{"compound": "free-standing (100) slab of polar orthorhombic (Pca21) Hf0.5Zr0.5O2 with 6 cation layers", "system": "polar axis c, Hf and Zr in alternate planes, with 1 × (O replaced by NH) on each face per 26 Å² cell", "method": "r2SCAN on r2SCAN+rVV10 geometries", "remark": "not checked against measurements; the bare film is only metastable", "ΔE per O → NH substitution vs. the bare slab (NH3 in, H2O out, negative if favorable) [eV]": 1.092}
{"compound": "clean W(110)", "system": "C atom (in C5H7CuO2; bonded to O and 2 C, and to W of the surface) of the adsorbed product of the step Cu(acac)2 → Cu(acac)* + acac*, coverage 0.88 per nm²", "method": "r2SCAN ΔSCF on r2SCAN+rVV10 geometries", "remark": "its lab check passed, but had no case like this; the product may have lower forms", "C 1s binding energy (referenced to the Fermi level, calibrated to one measured line) [eV]": 284.89}
{"compound": "gaseous TaEtCl4", "system": "name: tetrachloro(ethyl)tantalum", "method": "binary-encounter-Bethe (BEB) theory on G0W0 levels//ωB97X-D3(BJ)", "remark": "not checked against measurements", "peak total electron-impact ionisation cross-section [Å²]": 24.2, "electron impact energy at maximum σ_ion [eV]": 70}
{"compound": "diamond cubic Si", "space_group": "Fd-3m", "system": "substitutional Pt complexed with interstitial Na, charge 0, spin 1/2, about C1 symmetry, nucleus: Pt with 4 Si at 2.32 to 2.38 Å and 1 Na at 2.67 Å, part of the defect and with the most spin", "method": "PBEsol on HSE06 geometries", "remark": "transition-metal guests' couplings missed their lab check; the ground state is unsure; much of the isotropic part may be the PAW potential's error; the orbital term is left out, and may be large", "average of the three principal values of the ¹⁹⁵Pt hyperfine tensor [MHz]": -82.0}
{"compound": "gaseous Ga(NMe2)3", "system": "name: tris(dimethylamido)gallium", "method": "G0W0@ωB97X-D3(BJ)//ωB97X-D3(BJ)", "remark": "not checked against measurements", "electron binding energy of occupied level 2, numbered downward from the highest with degenerate levels taken together [eV]": 8.8, "electron binding energy of occupied level 3, numbered downward from the highest with degenerate levels taken together [eV]": 11.2, "electron binding energy of occupied level 4, numbered downward from the highest with degenerate levels taken together [eV]": 12.9, "electron binding energy of occupied level 5, numbered downward from the highest with degenerate levels taken together [eV]": 13.1, "electron binding energy of occupied level 6, numbered downward from the highest with degenerate levels taken together [eV]": 13.6, "electron binding energy of occupied level 7, numbered downward from the highest with degenerate levels taken together [eV]": 14.8}
{"compound": "bare Al(111)", "system": "ordered monolayer of the alkyne C6H10 (R-C≡CH → RCC* + ½ H2, R = butyl), 3.63 molecules per nm², 1 per cell", "method": "optB88-vdW on rev-vdW-DF2 geometries", "remark": "not checked against measurements; noisy by about 0.05 eV", "bare-substrate work function [eV]": 4.22}
{"compound": "B in an interstitial site at the Ru(0001)/B20 CoSi(001) coincidence interface", "system": "one solute atom per 0.96 nm², matched at 5:15 surface cells, rotated by 11.6°, Ru strained by 2.5% and -1.4%", "method": "RPBE", "remark": "not checked against measurements; an idealized interface, with no sites tried inside the Ru; the interface was relaxed in a higher electronic state", "most negative segregation energy from an interstitial site in bulk CoSi (negative if segregation is favoured) [eV]": -2.57}
{"compound": "2D MoS2 (one layer) with added O at 5.7 nm⁻²", "system": "recoil ejection of SO2 from the surface, kick along the outward normal to the group SO2 as a whole, which has 2 S-O and 1 S-Mo bonds to the surface and whose S lies 1.18 Å below the highest atom, 1.40 nm² cell at 0 K", "method": "r2SCAN molecular dynamics", "remark": "not checked against measurements; may be off, as the trajectory didn't conserve energy well", "estimated residual outward kinetic energy of SMoO6 after escape, for a recoil energy of 3.316 eV [eV]": 0.55}
{"compound": "clean Ti(0001)", "system": "ordered monolayer of the amine C12H27N (R-NH2 → RNH2*, R = dodecyl), 5.39 molecules per nm², 2 per cell", "method": "rev-vdW-DF2", "remark": "this kind of calculation missed its lab check; r2SCAN+rVV10's magnetism here may be an artefact; without spin, though the layer may be magnetic", "coating thickness t (highest atom of the surface before coating to highest atom of the monolayer, H ignored) [Å]": 16.4}
{"compound": "a bilayer of GaSe-type GaInS2 (S-In-Ga-S from the bottom) on SnS2 in AbC CbbC stacking", "system": "sites lettered from the bottom, anions in capitals, strained to a common lattice", "method": "optB86b-vdW", "remark": "not checked against measurements", "energy relative to AbC AccA stacking [meV per unit cell]": 76.42, "interlayer separation measured between the facing planes of atoms [Å]": 3.645, "potential step (top vacuum minus bottom vacuum) [mV]": 364.0}
{"compound": "second transition state for cleavage of the Ti–O bond in the TiO2 cluster model Ti(OH)F2-OTi(OH)3 by HF2⁻ in water", "system": "3 further explicit waters, etchant at 1 mol/L, a path on which the metal first binds the new group; at this point: Ti-F forms", "method": "ωB97M-V/SMD//B3LYP-D4", "Wiberg bond index (WBI) for the Ti-O bond to the departing group": 0.81, "IAO-derived charge of the titanium center [e]": 1.59, "q_IAO(leaving O) [e]": -0.71, "Wiberg bond order of the Ti–F bond being formed": 0.04}
{"compound": "amorphous multicomponent oxide with In, Ga and Zn cations in a mole ratio of 5:1:3", "system": "In atom (with a share of the trapped electrons; neighbours O at 2.14, 2.21, 2.25, 2.35 and 2.48 Å; nearest metal In at 2.84 Å; 2.5 Å from the defect) at interstitial H (charge -1; as a hydroxyl; nearest metals In at 2.5 Å, In at 2.5 Å, Zn at 2.5 Å, In at 2.6 Å and In at 2.7 Å)", "method": "LAK ΔSCF on r2SCAN geometries", "remark": "not checked against measurements; a learned potential made the glass; it may ionize in a larger cell; metals trap two of the electrons, and in HSE06 such forms are almost never as stable as charge +1; includes a lasting rearrangement of the glass; without the cell's charged background, about 0.2 eV higher per unit of positive charge", "In 3d chemical shift in binding energy, referenced to the average of all In sites in the defect-free film [eV]": -0.72}